With r2SCAN with HSE06 band edges, we obtain for AuGa2 on InAlP2(110) (remark: this method failed a lab check: a barrier's change between two contacts on one III–V crystal; this method failed a lab check: a barrier's change between two nitrides or other such compounds on Si or Ge) an electron barrier of 1.20 eV and a hole barrier of 1.03 eV.

Calculations on Cu (111) in contact with SrF<sub>2</sub> (110) (fluorite structure) with r2SCAN+rVV10 with HSE06 band edges yield an electron barrier of 4.34 eV.

With r2SCAN+rVV10 with HSE06 band edges, we obtain for NiSb<sub>2</sub> (101) on a RbF (100) substrate (remark: this method failed a lab check: a barrier's change between two metals on one substrate) an electron barrier of 4.75 eV and a hole barrier of 2.99 eV.

Calculations on Ag(001) on B2O3(01−11) (trigonal boria structure) with r2SCAN+rVV10 with HSE06 band edges yield an electron barrier of 2.69 eV.

With r2SCAN with HSE06 band edges, we obtain for GaN (10-10) covered by YRh (remark: this method failed its lab check) an electron barrier of 0.44 eV and a hole barrier of 2.71 eV.

Calculations on amorphous ScTaO4 on SiGe with r2SCAN with hybrid band edges (remark: a learned potential made the glass; this method failed its lab check) yield an electron barrier of 1.382 eV and a hole barrier of 3.479 eV.

Calculations on diamond (111) covered by PdGa with r2SCAN with HSE06 band edges (remark: this method failed its lab check) yield an electron barrier of 4.23 eV and a hole barrier of 1.07 eV.

With r2SCAN+rVV10 with HSE06 band edges, we obtain for AuSn<sub>4</sub> (010) on a CoF<sub>2</sub> (110) substrate (remark: this method failed a lab check: a barrier's change between two metals on one substrate) an electron barrier of 2.03 eV and a hole barrier of 2.94 eV.

Calculations on β-Ga<sub>2</sub>O<sub>3</sub> (001) covered by PdTe<sub>2</sub> with r2SCAN with HSE06 band edges (remark: this method failed its lab check) yield an electron barrier of 1.05 eV and a hole barrier of 3.14 eV.

With r2SCAN with HSE06 band edges, we obtain for c-BN (110) covered by WN (remark: this method failed its lab check) an electron barrier of 4.78 eV and a hole barrier of 1.01 eV.

Calculations on β-W (110) on a cubic PbTiO<sub>3</sub> (110) substrate with r2SCAN+rVV10 with HSE06 band edges (remark: this method failed a lab check: a barrier's change between two metals on one substrate) yield an electron barrier of 0.24 eV and a hole barrier of 2.47 eV.

Calculations on LaMg (110) on a SrIn<sub>2</sub>O<sub>4</sub> (001) substrate with r2SCAN+rVV10 with HSE06 band edges (remark: this method failed a lab check: a barrier's change between two metals on one substrate) yield an electron barrier of -0.18 eV and a hole barrier of 3.67 eV.

With r2SCAN with HSE06 band edges, we obtain for AlGaSb<sub>2</sub> (001) covered by NbNi<sub>3</sub> (remark: this method failed its lab check) an electron barrier of 0.56 eV and a hole barrier of 0.29 eV.

With r2SCAN+rVV10 with HSE06 band edges, we obtain for Ti (10-11) on a GeS (100) substrate (remark: this method failed a lab check: a barrier's change between two metals on one substrate) an electron barrier of 1.21 eV and a hole barrier of 0.48 eV.

With r2SCAN+rVV10 with HSE06 band edges, we obtain for Pnnm PtGe2(010) on Fm-3m MgO(100) (remark: this method failed a lab check: a barrier's change between two metals on one substrate) an electron barrier of 2.61 eV and a hole barrier of 4.08 eV.

With r2SCAN+rVV10 with HSE06 band edges, we obtain for Tl (0001) in contact with Al-terminated LiAlO<sub>2</sub> (101) (γ-LiAlO2 structure) an electron barrier of 2.77 eV.

Calculations on V (110) in contact with TiO<sub>2</sub> (101) (rutile structure) with r2SCAN+rVV10 with HSE06 band edges yield an electron barrier of 0.44 eV.

With r2SCAN+rVV10 with HSE06 band edges, we obtain for Rh (001) in contact with AlF<sub>3</sub> (10−10) (rhombohedral trifluoride structure) an electron barrier of 2.82 eV.

With r2SCAN+rVV10 with HSE06 band edges, we obtain for VRh<sub>3</sub> (111) on a NbBO<sub>4</sub> (110) substrate (remark: this method failed a lab check: a barrier's change between two metals on one substrate) an electron barrier of 0.60 eV and a hole barrier of 3.70 eV.

With r2SCAN with HSE06 band edges, we obtain for Ta3Au on GaAs(110) (remark: this method failed its lab check) an electron barrier of 0.53 eV and a hole barrier of 0.70 eV.

Calculations on I4/m Zr5Te4(110) on P31c Si3N4(10-10) with r2SCAN+rVV10 with HSE06 band edges (remark: this method failed a lab check: a barrier's change between two metals on one substrate) yield an electron barrier of 2.83 eV and a hole barrier of 3.31 eV.

With r2SCAN+rVV10 with HSE06 band edges, we obtain for Ta (110) in contact with LiCl (001) (rock salt structure) an electron barrier of 3.41 eV.

Calculations on P<sub>0.7</sub>Lu<sub>0.3</sub>O<sub>2.2</sub>/GaN with r2SCAN with hybrid band edges (remark: a learned potential made the glass; this method failed a lab check: barrier for electrons) yield an electron barrier of 4.217 eV.

Calculations on ZnO (0001) covered by Ti<sub>2</sub>Pd with r2SCAN with HSE06 band edges (remark: this method failed its lab check) yield an electron barrier of -0.58 eV and a hole barrier of 3.08 eV.